First-principles data

| crystal | space group | case | theory | result |
|---|---|---|---|---|
| Li5TaO5 | C2/m | at 300 K | DFT-r2SCAN | median group velocity of heat-carrying phonons along the direction of highest thermal conductivity 3.5 km s⁻¹; median relaxation time of heat-carrying phonons along the highest-κ direction 3.6 ps |
| BaNi(PO₄)₂ | P-3, #147 | evaluated at temperature T = 300 K | r2SCAN+U | κ-weighted median phonon group velocity for transport along the least conductive direction 2.3 km s⁻¹; τ_median of heat carriers along the axis of smallest κ 10 ps |
| MnPd2O6 | P-31m | at 300 K | r2SCAN+rVV10 | median group velocity of heat-carrying phonons along the direction of highest thermal conductivity 3.7 km s⁻¹; median relaxation time of heat-carrying phonons along the highest-κ direction 26 ps |
| ScGe2 | Cmcm | at 300 K | DFT-r2SCAN | median group velocity of heat-carrying phonons along the direction of highest thermal conductivity 2.2 km s⁻¹; median relaxation time of heat-carrying phonons along the highest-κ direction 8.7 ps |